Simulation summary

trigonal ordered ZnTe0.5Se0.5 [P3m1, #156] | r2SCAN+rVV10 | effective mass of electrons 0.15 m0
Cu2TiS3 [C2/m] | DFT-r2SCAN | effective mass of electrons 1.30 m0
rhombohedral Zn3FeInO6 [R3m, #160] | r2SCAN+U | effective mass of electrons 1.20 m0
hexagonal Ba3ScB9O18 [P6_3/m, #176] | DFT-r2SCAN | effective mass of electrons 24.00 m0
cerussite (PbCO3) [Pnma] | DFT-r2SCAN | effective mass of electrons 0.65 m0
triclinic C7H9NO2 [P-1, #2] | r2SCAN+rVV10 | effective mass of electrons 5.50 m0
orthorhombic Ba2ScGaTe5 [Cmc2_1, #36] | r2SCAN+rVV10 | effective mass of electrons 0.31 m0
Ag3OF2 [C2/m] | DFT-r2SCAN | effective mass of electrons 1.00 m0
tetragonal KGe [I4_1/acd, #142] | DFT-r2SCAN | effective mass of electrons 0.38 m0
triclinic MnInCr2O6 [P1, #1] | r2SCAN+U | effective mass of electrons 5.90 m0
monoclinic Li3Mn4O8 [C2/m, #12] | r2SCAN+U | effective mass of electrons 2.50 m0
4H-BaRuO3 [P6_3/mmc, #194] | DFT-HSE06 | effective mass of electrons 0.98 m0